compound  case  theory  remark  minimum Ta–Ta bond length [Å]  longest Ta–Ta bond length [Å]  substrate–adsorbate bond distance d(Ta–C) [Å]  substrate–adsorbate bond distance d(Ta–O) [Å]
bare Ta(110) surface  surface Ta atom (bonded to 10 Ta, and to C and O of the adsorbate; 0.1 Å above the adsorbate-free surface's top heavy atom; one of 4 alike) beside the adsorbed product of the step Ru(dmbd)(CO)3 → Ru(dmbd)(CO)2* + CO* (dmbd = 2,3-dimethylbutadiene), coverage 0.81 per nm²  r²SCAN+rVV10  the product may have lower forms  2.81  3.39  2.26  2.31